Computed values

compound, theory, result
Fm-3m TaC(100) on P42/mnm IrO2(110), r2SCAN+rVV10, work of separation 2.92 J m⁻²; shortest interatomic distance across the interface 1.97 angstrom; junction contact potential -2.38 eV
hexagonal titanium diboride (0001)/cubic cesium hexafluorogermanate (111), r2SCAN+rVV10, shortest interatomic distance across the interface 1.87 angstrom; interface dipole potential step ΔV 3.49 eV
P-3m1 CaZn2P2(10-11) on Fm-3m KBr(110), r2SCAN+rVV10, work of separation 0.414 J m⁻²; shortest interatomic distance across the interface 2.64 angstrom; interface dipole potential step ΔV 1.17 eV
"interface of AlAsP (P fraction 0.125) with gallium arsenide, pseudomorphic on GaAs(001)", HSE06 + SOC, CBO (second layer − the first layer) -0.0305 eV; VBO (first layer − the second layer) -0.639 eV; calculated bandgap of the first layer 1.97 eV; calculated bandgap of the second layer 1.30 eV